* NTi (space group Fm-3m, #225), (100) cleavage with C occupying interstitial sites on the fracture plane, 2.79 C per nm² or 1 per 4 primitive cells of the plane, neutral cell, cut between atomic planes 2.12 Å apart, with Ti and N outermost on both sides: RPBE on rescaled r2SCAN geometries (remark: not checked against measurements) change in rigid work of separation per C atom relative to the pure crystal -1.65 eV, ideal cleavage strength (rigid separation, estimated at the opening where the r2SCAN stress peaks) 20.8 GPa, estimated change in peak cohesive stress (σ_max − σ_max,pure)/σ_max,pure at the r2SCAN peak-traction opening -22.9 %